Within DFT (r2SCAN), a neutral vacancy on the platinum sublattice (next to 1 Fe, 7 Ni and 4 Pt) in Fe₂Pt₄Ni₅ (C2/m, monoclinic) (33-atom supercell, elemental reference states) is found to have an E_form of 1.62 eV. MnPt₂Zn₈ (010) (Immm, orthorhombic) (slab thickness = 7.0 Å) was studied in r2SCAN+rVV10 (remark: not the ground state), where its density of states within about 0.2 eV of the Fermi energy equals 0.338 states/eV per atom, its DOS spin polarization near EF equals -6.29 % and its maximum local spin moment equals 4.086 Bohr magnetons.